DFT results

Calculations on BaLaAgO₄ (I4mm, #107) with r2SCAN+D4 yield a calculated band-gap energy of 0.0 eV.

With DFT (LDA), we obtain for MnCo2AgN (P4/mmm) a density of states within about 0.2 eV of the Fermi energy of 1.022 states/eV per atom, a spin polarization near E_F of -27.24 % and a largest local magnetic moment (spin contribution) of 1.942 μ_B.

Calculations on ordered Mg₀.₂₅Hg₀.₂₅Zn₀.₅Te (I-4, #82) with PET-OMat-S (machine-learned potential) yield a Hill shear modulus of 17.01 GPa, an aggregate Young's modulus Y (VRH) of 44.31 GPa, a C11 of 52.06 GPa, a C12 of 30.71 GPa, a C13 of 30.19 GPa and a C33 of 49.96 GPa.

With optB88-vdW, we obtain for ZrRuN (P4/nmm, #129) (remark: without LO-TO splitting) a highest Γ-point phonon frequency of 601 1/cm.

Calculations on W2Mo4RuAg (Pmmm) with LAK (remark: doubtful: it includes the strain energy of another functional's geometry) yield an E_f of 0.4 eV/atom.

Calculations on LiZrRhSn (F-43m, #216) (-0.75% equibiaxial strain in (001)) with DFT-r2SCAN yield a calculated band-gap energy of 1.5 eV.

Calculations on L21 MnFe₂Si with vdW-DF-cx yield a calculated band-gap energy of 0.0 eV.

Calculations on ordered NaSn₀.₅Ge₀.₅Cl₃ (R3, #146) (uniaxial strain ∥ [1-100]: -1.5%) with DFT-PBEsol (remark: without LO-TO splitting) yield a highest Γ-point phonon frequency of 267 1/cm.

Calculations on Ga3BP4 (Amm2) with SG4 yield a hole effective mass (harmonic mean over directions) of 0.233 m_e, a Hill shear modulus of 62.26 GPa, an aggregate Young's modulus Y (VRH) of 154.2 GPa, a Poisson's ratio (Hill) of 0.238 and a Vickers hardness (empirical model) of 9.401 GPa.

With DFT-PBEsol, we obtain for CsSnAlF6 (P1) a Debye temperature Θ_D from the average sound velocity of 208.7 K.

Calculations on CrNiSe2 (P-31m) (on the lattice of TiCrSe2) with DFT-PBEsol yield a net magnetization of 0.8 μB per atom.

Calculations on NaLi3Sn2O6 (P1) with DFT-PBEsol yield a bulk elastic modulus of 66 GPa.

With r2SCAN+D3(BJ), we obtain for ordered SiSbTe₀.₅Se₂.₅ (P1, #1) (under 1 GPa) a longest Sb–X distance (X = first-shell neighbor) of 3.031 Å and a relative volume change of -3.577 %.

With PET-OMAD-S (machine-learned potential), we obtain for Ta₃Ga (Pmmn, #59) an E_f of 0.0 eV/atom.

Calculations on ordered Hg₀.₄Zn₀.₆Se₀.₈Te₀.₂ (R3m, #160) (under 2 GPa) with r2SCANh yield a calculated band-gap energy of 0.7 eV.

Calculations on LaLuZrGa2 (I-4m2) (at 2 GPa) with DFT-r2SCAN yield a min. optical phonon freq. at Γ (imag. as negative) of 82.14 1/cm.